Formula & System & Theory & Remark & Result \\
\hline
amorphous multicomponent oxide with In, Ga and Zn cations in a mole ratio of 1:4:1 & Ga atom (bonded to 4 O; 3.76 Å from the defect) at interstitial H (charge +1; as a hydroxyl; nearest metals Zn at 2.5 Å, Ga at 2.6 Å, In at 2.6 Å, Ga at 2.8 Å and Ga at 2.8 Å) & LAK on r2SCAN geometries & such values missed their lab check; a learned potential made the glass; includes a lasting rearrangement of the glass & ⁷¹Ga quadrupole coupling constant (C_Q) 23.3 MHz \\
amorphous In-Ga-Zn oxide (In:Ga:Zn = 2:3:1) & Ga atom (with a share of the trapped electrons; neighbours O at 1.96, 1.96 and 1.99 Å; nearest metal Zn at 2.32 Å; 2.84 Å from the defect) at interstitial H (charge -1; as a hydroxyl; nearest metals In at 2.6 Å, Ga at 2.8 Å, In at 2.9 Å, Ga at 3.0 Å and In at 3.1 Å) & r²SCAN & such values missed their lab check; a learned potential made the glass; metals trap two of the electrons, and in HSE06 such forms are almost never as stable as charge +1; includes a lasting rearrangement of the glass & ⁷¹Ga quadrupole coupling constant (C_Q) -31.3 MHz; electric field gradient asymmetry parameter 0.53 \\
glassy Ga$_{2}$O$_{3}$ & Ga atom (bonded to 6 O; 3.90 Å from the defect) at an O vacancy (charge +2; the missing O was bonded to 3 Ga; nearest metals Ga at 2.1 Å, Ga at 2.2 Å, Ga at 3.0 Å, Ga at 3.1 Å and Ga at 3.3 Å) & HSE06 on r2SCAN geometries & such values missed their lab check; a learned potential made the glass & ⁷¹Ga quadrupole coupling constant (C_Q) 9.4 MHz \\
amorphous multicomponent oxide with In, Ga and Zn cations in a mole ratio of 3:2:1 & Ga atom (bonded to 4 O and 1 H; to 5 O without the defect; 1.87 Å from the defect) at an O vacancy holding two H (charge 0; as two H on metals; the missing O was bonded to 3 In and 1 Ga; nearest metals In at 2.1 Å, Ga at 2.2 Å, In at 2.4 Å, In at 2.4 Å and Ga at 3.7 Å) & LAK on r2SCAN geometries & such values missed their lab check; a learned potential made the glass & ⁷¹Ga quadrupole coupling constant (C_Q) 19.8 MHz \\
non-crystalline Ga-Zn oxide of metal composition Ga:Zn = 2:1 & Ga atom (bonded to 4 O at 1.80 to 1.93 Å) (the lower in coupling of 2 such), undefected host, quenched structure no. 5 & LAK on r2SCAN geometries & such values missed their lab check; a learned potential made the glass & ⁷¹Ga quadrupole coupling constant (C_Q) -19.1 MHz \\
amorphous In-Ga oxide (In:Ga = 1:2) & Ga atom (bonded to 4 O; 2.70 Å from the defect) at interstitial H (charge +1; as a hydroxyl; nearest metals Ga at 2.3 Å, In at 2.6 Å, In at 2.6 Å, Ga at 2.7 Å and Ga at 2.7 Å) & r²SCAN & such values missed their lab check; a learned potential made the glass & ⁷¹Ga quadrupole coupling constant (C_Q) -14.1 MHz; electric field gradient asymmetry parameter 0.69 \\
amorphous multicomponent oxide with In, Ga and Zn cations in a mole ratio of 2:1:1 & Ga atom (bonded to 4 O; 3.63 Å from the defect) at an O vacancy with one H 2.6 Å away (charge -1; as H on metal; the missing O was bonded to 1 In, 1 Ga and 2 Zn; the metals nearest to the vacant site are Ga at 1.6 Å, In at 1.7 Å, Zn at 2.2 Å, Zn at 2.3 Å and Zn at 3.6 Å) & r²SCAN & such values missed their lab check; a learned potential made the glass; metals trap two of the electrons, and in HSE06 such forms are almost never as stable as charge +1 & ⁷¹Ga quadrupole coupling constant (C_Q) 12.3 MHz; electric field gradient asymmetry parameter 0.66 \\
non-crystalline Ga-Zn oxide of metal composition Ga:Zn = 5:1 & Ga atom (bonded to 4 O; 3.18 Å from the defect) at interstitial H (charge +1; as a hydroxyl; nearest metals Ga at 2.3 Å, Ga at 2.8 Å, Ga at 2.9 Å, Zn at 2.9 Å and Ga at 3.1 Å) & LAK on r2SCAN geometries & such values missed their lab check; a learned potential made the glass & ⁷¹Ga quadrupole coupling constant (C_Q) -20.2 MHz \\
non-crystalline In-Ga oxide of metal composition In:Ga = 1:5 & Ga atom (bonded to 5 O at 1.90 to 1.98 Å), undefected host, quenched structure no. 6 & r2SCAN with semicore states & such values missed their lab check; a learned potential made the glass & ⁷¹Ga quadrupole coupling constant (C_Q) 14.1 MHz \\
amorphous In-Ga oxide (In:Ga = 2:1) & Ga atom (bonded to 5 O at 1.85 to 2.29 Å), defect-free, quenched sample 4 & LAK on r2SCAN geometries & such values missed their lab check; a learned potential made the glass & ⁷¹Ga quadrupole coupling constant (C_Q) 19.9 MHz \\
non-crystalline Ga-Zn oxide of metal composition Ga:Zn = 1:1 & Ga atom (bonded to 4 O; 2.41 Å from the defect) at interstitial H (charge +1; as a hydroxyl; nearest metals Ga at 2.4 Å, Zn at 2.4 Å, Ga at 3.0 Å, Zn at 3.1 Å and Zn at 3.5 Å) & LAK on r2SCAN geometries & such values missed their lab check; a learned potential made the glass; the sign means little, as η is near 1 & ⁷¹Ga quadrupole coupling constant (C_Q) 16.4 MHz \\
amorphous multicomponent oxide with In, Ga and Zn cations in a mole ratio of 3:1:1 & Ga atom (bonded to 4 O; 3.92 Å from the defect) at an O vacancy (charge 0; the missing O was bonded to 4 In; nearest metals In at 1.8 Å, In at 2.1 Å, In at 2.4 Å, In at 2.6 Å and In at 3.8 Å) & LAK on r2SCAN geometries & such values missed their lab check; a learned potential made the glass; the sign means little, as η is near 1 & ⁷¹Ga quadrupole coupling constant (C_Q) -22.5 MHz \\